Computed values

| Crystal | Space group | System | Method | Remark | Magnetic moment [Bohr magnetons per atom] |
|---|---|---|---|---|---|
| FeMnNi3 | Cmcm, no. 63 | at p = 2.5 GPa | PBEsol | doubtful: it relaxed to a cell whose proportions differ from the given one's by over 8% | 1.06 |